F5VZn (space group P21/c, #14) by r2SCAN+U → calculated smallest valence-to-conduction band separation at the same k-point 1.82 eV